Ga3AlBP5 (space group R3m) was studied in vdW-DF3-opt1 (remark: doubtful: it includes the strain energy of another functional's geometry), where its E_f equals -0.30 eV per atom.

tetragonal ordered FeRh₃Al₀.₅Ga₁.₅ (space group I4mm) was studied in PET-OMat-S (machine-learned potential), where its E_f equals -0.55 eV per atom.

tetragonal AgTaF₆ (space group P4₂/mcm) was studied in vdW-DF (remark: doubtful: it includes the strain energy of another functional's geometry), where its E_f equals -3.01 eV per atom.

Ag2Ga2GeO6 (space group C2/m) was studied in HSE06, where its E_f equals -1.37 eV per atom.

Within WC, SrMg2Zn2 (space group C2/m) is found to have an E_f of -0.13 eV per atom.

tetragonal Cr₂CoAl₃ (space group P4/mmm) was studied in WC (remark: not the ground state; doubtful: it includes the strain energy of another functional's geometry), where its E_f equals -0.16 eV per atom.

Within optB88-vdW, ZrW2C (space group P63/mmc) (remark: doubtful: it includes the strain energy of another functional's geometry) is found to have an E_f of 0.01 eV per atom.

rhombohedral ZnAl₂HfO₆ (space group R3) was studied in MACE-MPA-0 (machine-learned potential), where its E_f equals -2.92 eV per atom.

Within HSE06, monoclinic Nb₂WTaC₄ (space group Cm) is found to have an E_f of -0.22 eV per atom.

tetragonal ordered Rb₀.₅Na₀.₅LiTe (space group P4mm) was studied in PBEsol, where its E_f equals -1.00 eV per atom.

orthorhombic MgIn₂ (space group Cmmm) was studied in HSE06 (remark: doubtful: it includes the strain energy of another functional's geometry), where its E_f equals -0.08 eV per atom.

tetragonal CaSc₂In₃ (space group P4/mmm) was studied in HSE06 (remark: doubtful: it includes the strain energy of another functional's geometry), where its E_f equals -0.48 eV per atom.

Within PBEsol, rhombohedral Ca₂Ni₃Sn (space group R3̄m) is found to have an E_f of -0.30 eV per atom.

hexagonal WN (space group P6₃mc) was studied in MACE-MPA-0 (machine-learned potential) (remark: doubtful), where its E_f equals -0.22 eV per atom. In experiments on WN (phase not stated), the formation enthalpy is -24 kJ/mol.

orthorhombic Ru₃Ir (space group Pmm2) was studied in LDA, where its E_f equals -0.05 eV per atom.

orthorhombic WRuRhPt (space group Pmmm) was studied in LDA, where its E_f equals -0.20 eV per atom.

tetragonal ordered Hf₀.₅Zr₀.₅RhAs (space group P4̄m2) was studied in PBEsol, where its E_f equals -1.00 eV per atom.

rhombohedral Pb₇S₂Se₃Te₂ (space group R3m) was studied in HSE06, where its E_f equals -0.38 eV per atom.

Within PBEsol, rhombohedral CaZrO₃ (space group R3c) is found to have an E_f of -3.41 eV per atom. In experiments on CaZrO3 (perovskite, Pnma), the formation enthalpy is -1766.9 kJ/mol (298.15 K).

HfTaNbRu3 (space group P4mm) was studied in r2SCAN+rVV10, where its E_f equals -0.47 eV per atom.

Within r2SCAN, ZrCuIn5 (space group P4/mmm) is found to have an E_f of -0.14 eV per atom.

Within PBEsol, Cu2GaBS4 (space group I-4) is found to have an E_f of -0.52 eV per atom.

orthorhombic CaMn₂NAs (space group Cmcm) was studied in mBEEF (remark: not the ground state; doubtful: it includes the strain energy of another functional's geometry), where its E_f equals -0.56 eV per atom.

Within SevenNet-0 (machine-learned potential), rhombohedral Ti₃O (space group R3̄c) is found to have an E_f of -1.34 eV per atom.